Computed values

monoclinic gallium oxide, Be-S pair (Be(Ga)–S(O)), charge +3, on the O site with 4 Ga at 1.87 to 2.07 Å and the Ga site with 6 O at 1.94 to 2.07 Å, atom: Be with 3 O at 1.58 to 1.65 Å and 1 S at 2.12 Å, part of the defect
functional: DFT (r2SCAN)
Bader charge of Be (ground state): 1.72 e

Ni2Si in Pnma, Be migration by the interstitial mechanism, axes b < a < c
functional: DFT (r2SCAN)
Bader charge of Be (at the transition state): 1.52 e
magnetic moment of Be (at the transition state): 0 μB
relaxation volume (at the transition state): 13.0 Å³
shortest Be-Ni distance (at the transition state): 1.91 Å
shortest Be-Si distance (at the transition state): 2.09 Å

wurtzite beryllium oxide, Li-vacancy pair (Li(Be)–V(O)), charge +1, atom: Be with 3 O at 1.54 to 1.55 Å, 2.1 Å from the defect
functional: DFT (r2SCAN)
Bader charge of Be (ground state): 1.70 e
change in the Bader charge of Be (from the perfect crystal): -0.02 e

titanium monosilicide in Pnma, vacancy-mediated Be diffusion, replacing silicon, paired with a silicon vacancy, with b < c < a
functional: DFT (r2SCAN)
Bader charge of Be (in the lowest state): 0.31 e
magnetic moment of Be (in the lowest state): 0 μB
relaxation volume (in the lowest state): -6.3 Å³
shortest Be-Si distance (in the lowest state): 2.24 Å
shortest Be-Ti distance (in the lowest state): 2.56 Å

gallium nitride, Be-S pair (Be(Ga)–S(N)), charge 0, atom: Be with 3 N at 1.75 to 1.76 Å and 1 S at 2.14 Å, part of the defect
functional: DFT (r2SCAN)
Bader charge of Be (ground state): 1.70 e

W2C in P-31m, Be on W's site
functional: DFT (r2SCAN)
Bader charge of Be: 1.58 e
magnetic moment of Be: 0 μB
relaxation volume: -4.1 Å³
shortest Be-C distance: 1.98 Å

tungsten carbide in P6̄m2, vacancy-mediated Be diffusion, occupying the C lattice site, associated with a missing C atom
functional: DFT (r2SCAN)
Bader charge of Be (at the transition state): 1.32 e
magnetic moment of Be (at the transition state): 0 μB
relaxation volume (at the transition state): 4.7 Å³
shortest Be-W distance (at the transition state): 2.20 Å
shortest Be-C distance (at the transition state): 2.86 Å

VN in P-6m2, Be migration by the interstitial mechanism
functional: DFT (r2SCAN)
Bader charge of Be (in the lowest state): 1.31 e
magnetic moment of Be (in the lowest state): 0 μB
relaxation volume (in the lowest state): 6.3 Å³
shortest Be-N distance (in the lowest state): 1.59 Å

AlNTi₂ in P6₃/mmc, Be-on-Al substitution
functional: DFT (r2SCAN)
Bader charge of Be: -0.49 e
magnetic moment of Be: 0 μB
relaxation volume: -3.0 Å³
shortest Be-Ti distance: 2.80 Å
shortest Be-Al distance: 2.93 Å